First-principles data

1. Sr5MgO6 (C2/m), +2% biaxial strain in the (100) plane: r2SCAN distance from strontium to the furthest atom in its first coordination sphere 2.721 Å, εzz (z normal to the (100) plane) -1.325 %
2. SrCu2Sn2 (C2/m), -1% uniaxial strain along [001]: r2SCAN distance from strontium to the furthest atom in its first coordination sphere 3.895 Å, mean lateral strain ε_lat 0.309 %
3. SrO2 (#71), at 5 gigapascals: HSE06 distance from strontium to the furthest atom in its first coordination sphere 2.527 Å, relative volume variation -5.357 %
4. SrN6 (#70), at 2.5 gigapascals: HSE06 distance from strontium to the furthest atom in its first coordination sphere 2.692 Å, relative volume variation -5.939 %
5. SrCa5O6 (#12), -0.5% isotropic strain within the (001) plane: r2SCAN distance from strontium to the furthest atom in its first coordination sphere 2.495 Å, εzz (z normal to the (001) plane) 0.298 %
6. BaSrPdAg (#38): r2SCAN distance from strontium to the furthest atom in its first coordination sphere 3.545 Å
7. Sr2TaNbO7 (#8), -4.5% isotropic strain within the (001) plane: r2SCAN distance from strontium to the furthest atom in its first coordination sphere 2.555 Å, εzz (z normal to the (001) plane) 6.360 %
8. SrRu2S4O2 (#5), -1% isotropic strain within the (001) plane: r2SCAN distance from strontium to the furthest atom in its first coordination sphere 2.487 Å, εzz (z normal to the (001) plane) 1.242 %
9. Sr3Ca3CoCu2Al3 (#8), at 0.5 gigapascals: r2SCAN distance from strontium to the furthest atom in its first coordination sphere 3.369 Å, relative volume variation -2.103 %
10. ordered SrZr0.5Ti0.5O3 (#12), +0.8% isotropic strain within the (001) plane: r2SCAN distance from strontium to the furthest atom in its first coordination sphere 2.672 Å, εzz (z normal to the (001) plane) -0.574 %
11. Sr3Al2As4 (#15), at 0.5 gigapascals: r2SCAN distance from strontium to the furthest atom in its first coordination sphere 3.981 Å, relative volume variation -0.997 %
12. Sr2AgAuO4 (C2/m), +1% biaxial strain in the (100) plane: HSE06 distance from strontium to the furthest atom in its first coordination sphere 2.615 Å, εzz (z normal to the (100) plane) -0.777 %